crystal	symmetry	system	theory	remark	result
triclinic W3HfC4	P-1	niobium on the tungsten site (site 2 of 2), 1/12 substitution	r²SCAN+SOC	doubtful: the cells may differ in a second way, such as a distortion that only some of them made, so their differences needn't come from the stated change	DOS near E_F (about ±0.4 eV) 0.286 states/eV per atom
orthorhombic Ni2IrHf5	Fmmm	neutral iridium-on-nickel antisite defect, 32 atoms/cell	LDA	-	DOS near E_F (about ±0.4 eV) 0.992 states/eV per atom
monoclinic Ga2Zn7Sc3	C2/m	cadmium on the gallium site, 1/6 substitution	r²SCAN	-	DOS near E_F (about ±0.4 eV) 0.572 states/eV per atom
tetragonal Cu2Pd3	I4/mmm	-	r²SCAN	-	DOS near E_F (about ±0.4 eV) 1.022 states/eV per atom; arithmetic mean of the Voigt and Reuss shear moduli 50.47 GPa; Young's modulus (Voigt–Reuss–Hill average) 138.2 GPa; Poisson's ratio (Hill) 0.369; isotropic aggregate V_P 4.721 km s⁻¹; aggregate shear-wave velocity V_S 2.151 km s⁻¹
hexagonal Nb3S4	P6_3/m	phosphorus on the sulfur site (6-fold site), 1/16 substitution	LDA	-	DOS near E_F (about ±0.4 eV) 0.427 states/eV per atom
tetragonal AlIn2MgSr	I-4m2	neutral aluminum-site vacancy, 25 atoms/cell	r²SCAN+SOC	-	DOS near E_F (about ±0.4 eV) 0.370 states/eV per atom
tetragonal VNb2Si2	P4/mbm	neutral carbon interstitial, 30 atoms/cell	optB88-vdW	-	DOS near E_F (about ±0.4 eV) 0.691 states/eV per atom
hexagonal Cr3Hf2Si	P6_3/mmc	yttrium on the hafnium site, with 25% yttrium	GGA-PBEsol	-	DOS near E_F (about ±0.4 eV) 0.989 states/eV per atom
tetragonal PbPt2Hf	P4/mmm	-	BEEF-vdW	-	DOS near E_F (about ±0.4 eV) 0.673 states/eV per atom
D022 Al3Nb	-	-	GGA-PBEsol	-	DOS near E_F (about ±0.4 eV) 0.177 states/eV per atom
cubic Rh2PdSe4	Fd-3m	-	GGA-PBEsol	-	DOS near E_F (about ±0.4 eV) 0.515 states/eV per atom; arithmetic mean of the Voigt and Reuss shear moduli 23.03 GPa; Young's modulus (Voigt–Reuss–Hill average) 64.81 GPa; elastic stiffness constant C11 143.5 GPa; elastic stiffness constant C12 102.4 GPa; elastic stiffness constant C44 24.86 GPa
SrPtGa6	P4/mmm	neutral Ga vacancy (9-fold site), 32-atom cell	r²SCAN	-	DOS near E_F (about ±0.4 eV) 0.311 states/eV per atom
RhPdNiAl	F-43m	-	WC	-	DOS near E_F (about ±0.4 eV) 1.145 states/eV per atom; spin polarization ratio near the Fermi energy -49.37 %; largest local magnetic moment (spin contribution) 0.634 μ_B
tetragonal NiPt4Ca2Ge3	P-4m2	neutral germanium-on-platinum antisite defect (site 3 of 3), 30 atoms/cell	r²SCAN	-	DOS near E_F (about ±0.4 eV) 0.558 states/eV per atom
IrPt2Ni3Al6	P4mm	-	SG4	doubtful: a reported test of magnetic order or of stability may not show what is said of it	DOS near E_F (about ±0.4 eV) 0.394 states/eV per atom
trigonal WTa2Se2Te4	P3m1	-	r²SCAN	-	DOS near E_F (about ±0.4 eV) 0.532 states/eV per atom
Ti2C	I41/amd	-	r²SCAN+SOC	-	DOS near E_F (about ±0.4 eV) 0.491 states/eV per atom
hexagonal Nb2CN	P-6m2	-	GGA-PBEsol	-	DOS near E_F (about ±0.4 eV) 0.496 states/eV per atom
Nb2GaC MAX phase	P63/mmc	Cr substituting for Nb, 1 in 16	HSE	-	DOS near E_F (about ±0.4 eV) 0.321 states/eV per atom
ZrCuAl	P31m	neutral Cu-on-Al antisite, 27-atom cell	HSE03+SOC	-	DOS near E_F (about ±0.4 eV) 0.445 states/eV per atom
orthorhombic Pt2Ta	Immm	neutral hydrogen interstitial, 27 atoms/cell	r²SCAN	-	DOS near E_F (about ±0.4 eV) 0.468 states/eV per atom
monoclinic Cu2Ir7Y2La	C2/m	-	GGA-PBEsol	-	DOS near E_F (about ±0.4 eV) 0.719 states/eV per atom
SnHf3Se6Te2	-	two-dimensional (2D) nanosheet	GAM	-	DOS near E_F (about ±0.4 eV) 0.171 states/eV per atom
CoPt5	Amm2	-	r²SCAN	-	DOS near E_F (about ±0.4 eV) 0.966 states/eV per atom; spin polarization ratio near the Fermi energy -17.30 %; largest local magnetic moment (spin contribution) 2.333 μ_B
Pt4GeSi	P4/mmm	-	r²SCAN	-	DOS near E_F (about ±0.4 eV) 0.256 states/eV per atom
cubic InCu4Dy	F-43m	zinc on the indium site, 1/4 substitution	r²SCAN	-	DOS near E_F (about ±0.4 eV) 0.637 states/eV per atom; spin polarization ratio near the Fermi energy -53.29 %; net magnetic moment of the simulation cell (spin only) 20.02 μ_B; largest local magnetic moment (spin contribution) 4.913 μ_B
rhombohedral VTi4C2N3	R3m	oxygen on the nitrogen site (site 3 of 3), 1/12 substitution	r²SCAN	-	DOS near E_F (about ±0.4 eV) 0.373 states/eV per atom
YNi2GeP	I4mm	-	HSE	-	DOS near E_F (about ±0.4 eV) 0.326 states/eV per atom
ZrNbMo	Imma	-	r²SCAN+SOC	-	DOS near E_F (about ±0.4 eV) 1.056 states/eV per atom
orthorhombic Al4PtCoRu2	Cmmm	-	HISS	-	DOS near E_F (about ±0.4 eV) 0.210 states/eV per atom; spin polarization ratio near the Fermi energy -3.78 %; largest local magnetic moment (spin contribution) 1.495 μ_B
B2 FeSi	-	lead on the silicon site, 1/16 substitution	GGA-PBEsol	doubtful: the average over energy may be far from the value at the Fermi level itself, and can even change the other way	DOS near E_F (about ±0.4 eV) 0.553 states/eV per atom
B2 CoAl	Pm-3m	Mo substituting for Co, 1 in 16	LDA (VWN)	-	DOS near E_F (about ±0.4 eV) 0.541 states/eV per atom